DFT results

crystal & symmetry & system & functional & remark & cell volume per atom [A^3/atom] \\
\hline
WMo3Te8 & #44 & uniaxial strain ε = +0.5% along [100] & rev-vdW-DF2 & - & 25 \\
Os2MgZn4Ga & R-3m & - & DFT-PBE & - & 15 \\
Hg3Sb2P4 & #215 & - & DFT-r2SCAN & - & 27 \\
CoNi2Cu & #10 & - & EAM (force field) & - & 11 \\
CsRbF2 & #123 & - & AM05 & - & 22 \\
calcium nitride chloride (Ca2NCl) & #164 & - & DFT-PBEsol & - & 19 \\
HfSSe & P21/m & - & r2SCAN+D3(BJ) & doubtful & 24 \\
In3GaTe2Se2 & #156 & uniaxial strain ε = -4.5% along [1-100] & PBE+D3(BJ) & - & 30 \\
RhAuGe2 & #31 & - & DFT-PBEsol & - & 16 \\
Cu2ZnSnSSe3 & #8 & - & PBEsol+D3(BJ) & - & 21 \\
Ga3PAs2 & #156 & - & MS2 & - & 22 \\
Cs2PtH3F3 & Fmm2 & - & DFT-r2SCAN & - & 19 \\